Calculated properties

## HI* dissociation into H* and I* on CH₂CHCHCH₂-covered Mo(110) (CH₂CHCHCH₂ coverage 1.8 nm⁻²), cell cross-section 1.12 nm^2
rev-vdW-DF2 results
remark: this method missed its lab check on clean surfaces' barriers; the layer has a lower arrangement that the search missed; any barrier to entering the layer is left out; the saddle is mainly another motion than the bond's breaking
energy of the activated complex relative to the reactant in the gas phase: -0.71 eV

## reaction Ru(CH2CHCH2)2(cod)* → Ru(CH2CHCH2)(CH2CHCH)(cod)* + H* on Ru(0001) precovered with 7.5 CO per nm², 1.59 nm² cell, cod: 1,5-cyclooctadiene
rev-vdW-DF2 results
remark: this method missed its lab check on clean surfaces' barriers; any barrier to entering the layer is left out
energy of the activated complex relative to the reactant in the gas phase: -1.11 eV

## reaction Rh(EtCp)(cod)* → Rh(cyclo[CCH2CH2CHCHCH2CH2CH])(EtCp)* + H* on Rh(211) precovered with 1.1 (EtCp) per nm², 1.78 nm² cell, cod: 1,5-cyclooctadiene
rev-vdW-DF2 results
remark: this method missed its lab check on clean surfaces' barriers; DFT didn't follow the whole path
energy of the activated complex relative to the reactant in the gas phase: -2.27 eV